HISS gives a Si dangling bond (backed by two Si and one O) near the interface of HfSiO4 on Si(001) (0.6 Å into the Si from interface 2, the lower (001) face of Si against HfSiO4, total charge 0, reaction: Si-F + H2O → Si-OH + HF) (remark: one path at one site in one model; not checked against measurements) a forward activation energy of 2.10 eV, an energy of the transition state relative to the final state of 1.09 eV and an EFS − EIS of 1.01 eV.
DFT (r2SCAN) gives a Si dangling bond (backed by two Si and one Ge, a model of the Pb1 centre) near the interface of SiO2 on Si0.5Ge0.5(001) strained to Si (1.0 Å into the Si0.5Ge0.5 from interface 1, total charge 0, reaction: Si• + HCl → Si-Cl + H) (remark: one path at one site in one model; a route with other bond changes is lower; not checked against measurements) a forward activation energy of 1.61 eV and an energy of the transition state relative to the final state of 0.27 eV.
HISS gives an O vacancy near the interface of m-HfO2(001) on a-SiO2 (0.6 Å into the amorphous SiO2 from interface 2, total charge +1, reaction: H in the O vacancy → the vacancy + H on a nearby anion) (remark: one path at one site in one model; not checked against measurements) a forward activation energy of 2.81 eV.
RPBE gives an O vacancy near the interface of SiO2 on the polar faces of 4H-SiC (5.6 Å into the amorphous SiO2 from interface 2, the C face, (000-1), of 4H-SiC against SiO2, total charge 0, reaction: Si-Si + a free H atom → Si• + H-Si, or a bridge of H) (remark: one path at one site in one model; not checked against measurements) a forward activation energy of 0.24 eV, an energy of the transition state relative to the final state of 1.05 eV and an EFS − EIS of -0.81 eV.
r2SCAN+rVV10 predicts that a Si dangling bond (backed by three O) near the interface of SiO2 on Si(110) (4.3 Å into the amorphous SiO2 from interface 2, total charge 0, reaction: Si-H + H′2 → Si-H′ + HH′) (remark: one path at one site in one model; the same calculation in HSE06 missed its lab check) has a forward activation energy of 2.41 eV, an energy of the transition state relative to the final state of 2.50 eV and an EFS − EIS of -0.09 eV.
RPBE predicts that a silicon dangling bond back-bonded to three nitrogen atoms near the interface of Si3N4 on polar Al0.25Ga0.75N faces (5.1 Å into the amorphous Si3N4 from interface 2, the N face, (000-1), of Al0.25Ga0.75N against Si3N4, total charge 0, reaction: Si-H → bare Si + H on a nearby anion) (remark: one path at one site in one model; not checked against measurements) has a forward activation energy of 1.89 eV, an energy of the transition state relative to the final state of 0.66 eV and an EFS − EIS of 1.24 eV.
DFT (r2SCAN) predicts that vacant O site near the boundary between non-crystalline Al2O3 and non-crystalline SiO2 (0.9 Å into the amorphous SiO2 from interface 1, total charge 0, reaction: Si-Si + HF → Si-F + H-Si) (remark: one path at one site in one model; not checked against measurements) has a forward activation energy of 1.82 eV, an energy of the transition state relative to the final state of 1.87 eV and an EFS − EIS of -0.05 eV.
HISS predicts that a near-interface Ge dangling bond with three Ge back-bonds at GeO2/Ge(001) (0.9 Å into the Ge from interface 1, total charge 0, reaction: Ge-F + H2O → Ge-OH + HF) (remark: one path at one site in one model; an end point may not be fully relaxed; HSE06 and r2SCAN have different tops; not checked against measurements) has a forward activation energy of 0.80 eV and an energy of the transition state relative to the final state of 0.69 eV.
DFT (r2SCAN) predicts that an O vacancy near the HfO2/SiO2/Si0.5Ge0.5(001) interface (Si0.5Ge0.5 strained to Si) (0.3 Å into the Si0.5Ge0.5 from interface 1, the upper (001) face of Si0.5Ge0.5 against SiO2, total charge 0, reaction: Si-Si + HF → Si-F + H-Si) (remark: one path at one site in one model; an end point may not be fully relaxed; more than one step, with one saddle converged; the path dips below its start; not checked against measurements) has a forward activation energy of 0.96 eV.
hybrid DFT (HSE06) predicts that V_O defect in the interface region of HfO2 on Ge(001) (0.4 Å into the amorphous HfO2 from interface 1, the upper (001) face of Ge against HfO2, total charge 0, reaction: the O vacancy + H2 → 2 H on its cations) (remark: one path at one site in one model; the bonds that change differ from those named; not checked against measurements) has a forward activation energy of 1.48 eV, an energy of the transition state relative to the final state of 1.92 eV and an EFS − EIS of -0.44 eV.
RPBE gives a pristine Ga-O bond near the interface of non-crystalline SiO2 on β-Ga2O3(-201) (0.0 Å into the β-Ga2O3 from interface 1, total charge 0, reaction: Ga-O + HCl → Ga-Cl + H-O) (remark: one path at one site in one model; the bonds that change differ from those named; not checked against measurements) a forward activation energy of 1.44 eV, an energy of the transition state relative to the final state of 1.64 eV and an EFS − EIS of -0.20 eV.
LC-ωPBE gives an As dangling bond (backed by two Ga and one As) near the interface of Al2O3 on As-terminated GaAs(001) (1.2 Å into the GaAs from interface 1, the upper As-terminated (001) face of GaAs against Al2O3, total charge 0, reaction: As• + H2O → As-OH + H) (remark: one path at one site in one model; the released atom ends up bonded, not free; not checked against measurements) a forward activation energy of 0.95 eV, an energy of the transition state relative to the final state of 1.20 eV and an EFS − EIS of -0.25 eV.